Q: What does AM05 give for tetragonal Li3 Te2 in P4mm, #99?
A: The heat of formation is -0.7 eV per atom.

Task: estimate the DFT (LDA) result for monoclinic Bi2 In1 Sb1 Te6 in Cm, #8.
Answer: heat of formation -0.2 eV per atom

Task: estimate the DFT-r2SCAN result for rhombohedral Ga1 In1 N4 Sc2 in R3m, #160.
Answer: heat of formation -1.1 eV per atom

Task: estimate the DFT-PBEsol result for orthorhombic Ag1 Cu1 in Pmma, #51.
Answer: heat of formation 0.1 eV per atom

Task: estimate the DFT-r2SCAN result for rhombohedral Co1 H6 La1 in R-3m, #166.
Answer: heat of formation -0.5 eV per atom

Q: What does DFT (LDA) give for trigonal Bi1 In6 P3 Sb2 in P3m1, #156?
A: The heat of formation is -0.1 eV per atom.

Q: What does RPA@r²SCAN give for LiScTe2 in P-3m1?
A: The heat of formation is -1.4 eV per atom.

Task: estimate the MS-PBEl result for trigonal Se2 Ta1 Te2 W1 in P3m1, #156 (remark: doubtful: it includes the strain energy of another functional's geometry).
Answer: heat of formation -0.4 eV per atom

Q: What does PET-OMat-S (machine-learned potential) give for orthorhombic Ru1 Ta5 in Cmmm, #65?
A: The heat of formation is -0.2 eV per atom.

Q: What does rVV10 give for CaRu2GeAs in I4mm?
A: The heat of formation is -0.5 eV per atom.

Task: estimate the PET-OMAD-S (machine-learned potential) result for Sc2GaN3 in Pmmn.
Answer: heat of formation -1.4 eV per atom

Q: What does BEEF-vdW give for triclinic As1 F1 S5 in P1, #1 (remark: doubtful: it relaxed to a cell whose proportions differ from the given one's by over 8%)?
A: The heat of formation is -0.4 eV per atom.

Q: What does DFT-r2SCAN give for rhombohedral As1 Na2 Rb1 in R-3m, #166?
A: The heat of formation is -0.5 eV per atom.

Task: estimate the DFT-r2SCAN result for rhombohedral AgGaS2 (silver gallium sulfide) in R-3m, #166.
Answer: heat of formation -0.5 eV per atom
Experiment gives AgGaS2 (I-42d) a formation enthalpy of -302.8 kJ/mol, or -0.7846 eV/atom (298 K, EMF).

Task: estimate the DFT-HSE06 result for NiZnGe in Pmmm.
Answer: heat of formation -0.1 eV per atom

Task: estimate the DFT (LDA) result for monoclinic Cd1 Hg5 Se2 Te4 in Cm, #8 (remark: doubtful: it includes the strain energy of another functional's geometry).
Answer: heat of formation -0.2 eV per atom

Task: estimate the r²SCAN+D3(BJ) result for triclinic CuC2NH2Br in P-1, #2.
Answer: heat of formation -0.2 eV per atom

Task: estimate the DFT (LDA) result for monoclinic Ge2 Pt1 S1 Se5 in Cm, #8 (remark: doubtful: it includes the strain energy of another functional's geometry).
Answer: heat of formation -0.3 eV per atom

Q: What does optB86b-vdW give for orthorhombic Cu1 Mg4 Sc4 Zn1 in Cmmm, #65 (remark: doubtful: it includes the strain energy of another functional's geometry)?
A: The heat of formation is -0.1 eV per atom.

Q: What does SevenNet-0 (machine-learned potential) give for orthorhombic Ga1 Pd1 Sc1 in Cmcm, #63?
A: The heat of formation is -0.8 eV per atom.

Q: What does r²SCAN+SOC give for rhombohedral F3 In3 S1 Se2 in R32, #155?
A: The heat of formation is -1.5 eV per atom.

Task: estimate the rSCAN result for tetragonal Pb1 S4 Sr3 in P4/mmm, #123.
Answer: heat of formation -2.0 eV per atom

Task: estimate the r²SCAN+SOC result for monoclinic Si4 Ti2 W1 Zr1 in Pm, #6.
Answer: heat of formation -0.6 eV per atom

Task: estimate the MACE-MPA-0 (machine-learned potential) result for orthorhombic Au2 Cu1 Pd6 Zn3 in Cmmm, #65.
Answer: heat of formation -0.4 eV per atom

Q: What does DFT-PBEsol give for rhombohedral Al1 O6 Pb2 Ta1 in R-3, #148?
A: The heat of formation is -2.3 eV per atom.

Q: What does PET-OMAD-S (machine-learned potential) give for orthorhombic Ca1 Te4 Tl2 in Cccm, #66?
A: The heat of formation is -0.5 eV per atom.

Task: estimate the DFT-PBEsol result for tetragonal Au1 Pd1 Zr2 in P4/mmm, #123.
Answer: heat of formation -0.6 eV per atom

Q: What does DFT-PBEsol give for Y3GaAlN5 in I4mm?
A: The heat of formation is -1.1 eV per atom.

Q: What does DFT-HSE06 give for rhombohedral Ga1 La1 Se2 in R-3m, #166?
A: The heat of formation is -1.5 eV per atom.

Task: estimate the r²SCAN+D3(BJ) result for AuSbS3 in Cmc21.
Answer: heat of formation -0.2 eV per atom

Q: What does DFT-PBEsol give for SnZnSeTe in Pm?
A: The heat of formation is -0.3 eV per atom.

Task: estimate the DFT-PBEsol result for tetragonal Sb1 V1 Zr1 in I4/mmm, #139.
Answer: heat of formation -0.5 eV per atom